[HSE06+D3(BJ)] vacant O site near the amorphous Al₂O₃/monolayer WSe₂ interface, site with bonds to 3 Al in the amorphous Al₂O₃ layer, 4.8 Å from interface 1, E_F at the top of the monolayer WSe₂ valence band, with respect to O₂ molecules (remark: one site in one model; includes a wider rearrangement of the stack; a lower structure may be missing; not checked against measurements): formation energy (charge +2) = 4.51 eV
[HSE] zinc-blende BN, boron-site gold (Au_B), atoms exchanged with reservoirs of the pure elements (remark: not checked against measurements): formation energy with Fermi level in mid gap = 14.71 eV, most stable charge with Fermi level in mid gap = -1 e, formation energy with Fermi level at valence band top (charge +1) = 13.32 eV, formation energy with Fermi level at valence band top (charge 0) = 14.93 eV, formation energy with Fermi level at valence band top (charge -1) = 17.60 eV
[transition-state theory with Eckart tunneling on r2SCAN-D4//ωB97X-D3(BJ)] gas-phase reaction between SiCl(CH₃)₃ and atomic O yielding SiCl(CH₂)(CH₃)₂ and OH by abstraction: log10 of the rate constant in cm³ molecule⁻¹ s⁻¹ (100 °C, high-pressure limit) = -9.7, log10 of the rate constant in cm³ molecule⁻¹ s⁻¹ (200 °C, high-pressure limit) = -10.0, log10 of the rate constant in cm³ molecule⁻¹ s⁻¹ (300 °C, high-pressure limit) = -10.2, log10 of the rate constant in cm³ molecule⁻¹ s⁻¹ (400 °C, high-pressure limit) = -10.4
[PBEsol on HSE06 geometries] amorphous HfO2 on amorphous InGaZnO4, interstitial H (charge +1; 3.3 Å into the amorphous HfO2 from the interface; nearest its centre are H at 0.0 Å, O at 1.0 Å and O at 2.2 Å) in a stack (remark: atoms' shifts narrowly missed their lab check; one small model of the interface): initial-state O 1s binding-energy shift caused by the defect (one atom 1.0 Å from the defect's centre) = 1.35 eV, initial-state O 1s binding-energy shift caused by the defect (one atom 2.2 Å from the defect's centre) = 0.25 eV, initial-state O 1s binding-energy shift caused by the defect (one atom 2.5 Å from the defect's centre) = 0.17 eV, initial-state O 1s binding-energy shift caused by the defect (one atom 2.6 Å from the defect's centre) = 0.15 eV, initial-state O 1s binding-energy shift caused by the defect (mean over 2 atoms 2.7 Å from the defect's centre) = 0.17 eV, initial-state Hf 4f binding-energy shift caused by the defect (mean over 2 atoms 2.8 Å from the defect's centre) = 0.27 eV
[ωB97X-D3(BJ)] gaseous GeMe3(dmp), name: (3-dimethylaminopropyl)trimethylgermane: zero-point energy = 7.613 eV
[HSE06 on r2SCAN geometries] amorphous Ga-Zn-O with Ga:Zn = 1:5, O atom (of those within 4 Å) whose 1s level changes most at interstitial H (charge -1) (remark: such values missed their lab check; a learned potential made the glass; some sites include a lasting rearrangement of the glass; most sites probably have a lower form): size of the quadrupole coupling C_Q of ¹⁷O (mean over 27 sites) = 3.29 MHz, size of the quadrupole coupling C_Q of ¹⁷O (lowest of 27 sites) = 1.21 MHz, size of the quadrupole coupling C_Q of ¹⁷O (highest of 27 sites) = 5.49 MHz, scatter (1σ) of the size of the quadrupole coupling C_Q of ¹⁷O (over 27 sites) = 1.21 MHz, size of the quadrupole coupling C_Q of ¹⁷O (mean over the 7 sites where it's bonded to 1 Ga and 3 Zn) = 2.75 MHz, size of the quadrupole coupling C_Q of ¹⁷O (mean over the 6 sites where it's bonded to 3 Zn) = 4.18 MHz
[HISS] β-Si3N4 (P63/m), C on N's site next to interstitial H, on the N site with 3 Si neighbours at a mean 1.73 Å, net spin 0 μB at charge +2 and 1 μB at charge +1, in a metastable form at charge +1 (remark: one charge is never the lowest (negative U); the pair isn't bound at some charges; one vibration describes it poorly; such values missed their lab check): Huang Rhys factor (charge +2, from the geometry of charge +1) = 21, effective phonon energy (charge +2, along the +2/+1 configuration coordinate) = 73 meV, Huang Rhys factor (charge +1, from the geometry of charge +2) = 74, effective phonon energy (charge +1, along the +2/+1 configuration coordinate) = 49 meV, emission width at 0 K (electron capture at charge +2) = 0.81 eV
[BEEF-vdW on rev-vdW-DF2 geometries] adsorbate-free monoclinic ZrO₂(1̄11) surface, ordered monolayer of the carboxylic acid C8H8O2 (R-COOH → RCOO* + H*, R = benzyl, H* on a surface anion) (remark: this kind of calculation missed its lab check): packing density with the lowest energy per molecule (out of 2.25 and 4.51) = 2.25 molecules/nm²
[r2SCAN+rVV10] amorphous Al2O3, one triplet O2 molecule, at one cell's bottleneck, centred 1.2 Å from the nearest atom of the undisturbed glass, closest contact O to Al 2.02 Å, at the transition state (remark: a learned potential made the glass; bonds of the glass change; the search can miss sites where the gas takes an electron or reacts; for the intact gas, which may also react with the glass; what the saddle joins is unconfirmed; the barrier is only a lower bound for its path; the gas is partly an ion, which semilocal DFT favours; some of the gas's spin passes to the glass; a lower path may be missing): harmonic wavenumber of the guest with the glass held still (highest mode) = 1150 cm-1, harmonic wavenumber of the guest with the glass held still (2nd highest mode) = 460 cm-1, harmonic wavenumber of the guest with the glass held still (3rd highest mode) = 380 cm-1, harmonic wavenumber of the guest with the glass held still (4th highest mode) = 260 cm-1, harmonic wavenumber of the guest with the glass held still (5th highest mode) = 210 cm-1
[HSE] zinc-blende SiGe (No. 216), cobalt in an interstitial position (Coᵢ), an ordered alloy, charge +1, spin 1, about Td symmetry, nucleus: Co with 4 Si at 2.45 to 2.46 Å and 6 Ge at 2.80 to 2.81 Å, part of the defect and with the most spin (remark: transition-metal guests' couplings missed their lab check; the orbital term is left out, and may be large): principal ⁵⁹Co hyperfine value (smallest in size) = -123 MHz, principal ⁵⁹Co hyperfine value (middle in size) = -123 MHz, principal ⁵⁹Co hyperfine value (largest in size) = -123 MHz, core-polarization part of the isotropic ⁵⁹Co hyperfine coupling = -233 MHz
[r2SCAN with semicore states] non-crystalline In₂O₃, O atom (bonded to 4 In at 2.10 to 2.30 Å) (the lower in coupling of 2 such), sample 5, generated by quenching, no defect introduced (remark: such values missed their lab check; a learned potential made the glass; the sign means little, as η is near 1): quadrupole coupling C_Q of ¹⁷O = -2.01 MHz
[PBEsol on HSE06 geometries] wurtzite GaN (P63mc), Be on Ga's site next to Mg on Ga's site, charge -1, spin 1/2, about C1 symmetry, nucleus: Ga with 4 N at 1.94 to 1.96 Å, 3.43 Å from the atom with the most spin: quadrupole coupling eQVzz/h of ⁶⁹Ga = -8.65 MHz, net spin on the atom (in its Voronoi cell) = -0.001 electrons
[r²SCAN] near-interfacial C_i defect in an a-Al₂O₃/a-InGaZnO₄ stack, 0.8 Å into the amorphous InGaZnO4 from interface 1, bonded to 1 Ga + 1 O at charge +2 (remark: one site in one model; shallow levels aren't counted): stable charge across the gap of amorphous InGaZnO4 = 2 e
[harmonic transition-state theory on RPBE//rev-vdW-DF2] cleavage of MoBr₄* into MoBr₃* + Br* on a Mo₃Si(110) slab terminated by Si and pre-covered by 7.4 CH₃ per nm², periodic surface cell of 1.35 square nanometres (remark: the layer has a lower arrangement that the search missed; the barrier may be far too high, as the top wasn't joined to the reactant; any barrier to entering the layer is left out; no saddle, as the path falls straight to the products; may be too fast, as any rise to the separated fragments isn't counted): log10 of the reaction probability per collision from the gas (300 °C, if the layer doesn't block it) = -39.2
[TASK on r2SCAN+rVV10 geometries] a shorted capacitor of polar (Pca21) HfO2 (001) between W(110) electrodes, 8 cation planes thick, bcc W strained to fit the film, abrupt single-domain model, polarization counted from cubic fluorite, with 1/2 H added for each outermost cation at its top interface, polarized toward the top interface (remark: not checked against measurements): out-of-plane electric field in the film (negative if it opposes the polarization) = 2.0 MV/cm
[LC-ωPBE-D3(BJ)/SMD//B3LYP-D4] the aqueous cleavage of the Si-N bond of SiF2-NH in the ring SiF2NH(SiH2NH)3 (a cluster model of silicon nitride) by HF with H3O⁺, 3 further explicit waters, etchant at 1 mol/L, its parts already together, associative path (remark: this method missed its lab check; another path, with a much lower barrier, may be taken instead; ωB97M-V's Si-N barriers are far below those from measured etch rates): Gibbs energy barrier at 25 °C (largest rise from the reactants or any minimum reached first) = 33.6 kJ/mol, log10 of the Eyring rate per bond in s⁻¹ (25 °C, 1 mol/L of preassociated etchant) = 6.9
[RPBE] Zn diffusion along the coincidence interface of Ru(0001) with O-terminated α-quartz SiO2(0001), 13:4 coincidence cell, rotation angle 13.9°, SiO₂ strained by -0.9% and -0.9% (remark: the same calculation in r2SCAN missed its lab check; an idealized interface; metastable, as the host can rebuild around the defect): migration barrier of the Zn interstitial or interstitialcy (along [2-1-10]) = 0.99 eV, migration barrier of the Zn interstitial or interstitialcy (along [01-10]) = 0.99 eV
[r2SCAN with HSE06 band edges] C-type Dy2O3, Ag on Dy's site, on the 8a site with 6 O neighbours at a mean 2.28 Å, with the pure elements as reservoirs (remark: the guest's 4f shell is frozen; not checked against measurements): formation energy with Fermi level in mid gap = 9.47 eV, most stable charge with Fermi level in mid gap = -2 e
[RPBE//rev-vdW-DF2] the reaction CH3CH2I* → CH2CH2I* + H* on Ir(111) precovered with 1.9 (EtCp) per nm², 1.61 nm² cell (remark: any barrier to entering the layer is left out; further bonds break past the saddle): energy of the transition state relative to the gas-phase reactant = 0.40 eV
[HSE06 on r2SCAN geometries] amorphous In-Ga oxide (In:Ga = 1:5), O atom (bonded to 2 In and 1 Ga; 2.78 Å from the defect) at an O vacancy holding one H (charge +1; as H on metal; the missing O was bonded to 1 In and 2 Ga; nearest metals Ga at 1.9 Å, Ga at 2.1 Å, In at 2.2 Å, Ga at 3.6 Å and Ga at 3.6 Å) (remark: such values missed their lab check; a learned potential made the glass): quadrupole coupling C_Q of ¹⁷O = -5.52 MHz
[r2SCAN+rVV10] CaF2(111), reaction Ca* + F* + HNMe2(g) → Ca(NMe2)* + HF(g) at a top Ca atom (originally bonded to 7 F), 1.52 nm² cell (remark: not checked against measurements): reaction energy of the ligand's uptake = 2.20 eV
[r2SCAN+rVV10] adsorbate-free Cu(110), band of the symmetric Cu-Cl stretch of Cl bonded to two Cu (one mode per cell) at the reacting site after the step MoO2Cl2 → MoO2Cl* + Cl*, slab model with a cell area of 1.1 nm² (remark: the product may have lower forms): mean length of the stretching bonds = 2.237 Å, Cartesian force constant between the bond's two atoms (along the bond) = 5.2 eV/Å²
[transition-state theory with Eckart tunneling on PW6B95-D3(BJ)//ωB97X-D3(BJ)] the gas-phase protolysis Mo(CH2CHCH2)4 + N2H4 → Mo(CH2CHCH2)3(NH2NH) + CH3CHCH2 (remark: the same calculation in ωB97M-V missed its lab check on rates): log10 of the rate constant in cm³ molecule⁻¹ s⁻¹ (100 °C, high-pressure limit) = -27.3, log10 of the rate constant in cm³ molecule⁻¹ s⁻¹ (200 °C, high-pressure limit) = -24.6, log10 of the rate constant in cm³ molecule⁻¹ s⁻¹ (300 °C, high-pressure limit) = -22.8, log10 of the rate constant in cm³ molecule⁻¹ s⁻¹ (400 °C, high-pressure limit) = -21.4
[r²SCAN] AlAs (F-43m) at a substitutional Ge doping level of 6.8×10²⁰ cm⁻³ (Al-site dopant fraction x = 3.12%), neutral dopant in a -43m configuration, repeated periodically, cell clamped at the dopant-free r2SCAN lattice (remark: not checked against measurements): mean nearest-neighbor distance of Ge = 2.532 Å, displacement of Ge from the lattice site = 0.00 Å, magnetic moment per dopant = 0.80 μB, mean nearest-neighbor distance of the replaced atom in the undoped host = 2.459 Å